Calculated properties

PBEsol predicts that SrAlZn2Ga (space group Imm2, #44) (remark: without LO-TO splitting) has a highest-frequency Γ mode without LO–TO splitting of 254 cm⁻¹. RPA@r2SCAN predicts that GaNbO4 (space group Pnc2) has a formation enthalpy of -2.49 eV/atom. HSE12s gives ordered Cs0.5Na0.5MgAs0.75P0.25 (space group I4mm, #107) (at a pressure of 8 GPa) a computed VBM–CBM gap of 1.69 eV. PET-OMAD-S+D3(BJ) (machine-learned potential) gives ordered In0.2Ga0.8P0.6Sb0.4 (space group R3m, #160) (remark: without LO-TO splitting) a highest-frequency Γ mode without LO–TO splitting of 364 cm⁻¹. r2SCAN gives Pd5SnGe (space group P4/mmm, #123) a computed VBM–CBM gap of 0.00 eV. optPBE-vdW predicts that ScAlN2 (space group I41/amd) (+1.5% biaxial strain in the (001) plane, other dimensions held) has a computed VBM–CBM gap of 1.09 eV. PBEsol predicts that KAgC2 (space group P4/mmm, #123) ((110) plane strained biaxially by -0.75%) has a V/N of 23.2 Å3/atom. HISS gives TiAu2 (space group P2/m, #10) a computed VBM–CBM gap of 0.00 eV.